* Mg₂CaSb₂ [P3̄m1, no. 164]: r2SCAN calculated derivative of the energy gap with respect to ln V 1.52 eV, dE_g/dP -35.2 meV per GPa, calculated derivative of the smallest direct bandgap with respect to ln V -1.35 eV
* AlLiCs₂As₂ [Ibam, no. 72]: r2SCAN+rVV10 calculated derivative of the energy gap with respect to ln V 1.64 eV, dE_g/dP -69.8 meV per GPa, calculated derivative of the smallest direct bandgap with respect to ln V 1.83 eV
* Li5OBr3 [Immm]: r2SCAN calculated derivative of the energy gap with respect to ln V -3.75 eV, dE_g/dP 114.3 meV per GPa, calculated derivative of the smallest direct bandgap with respect to ln V -3.64 eV
* CsBaBi [Pnma]: r2SCAN+rVV10 calculated derivative of the energy gap with respect to ln V -2.61 eV, dE_g/dP 155.6 meV per GPa, calculated derivative of the smallest direct bandgap with respect to ln V -2.61 eV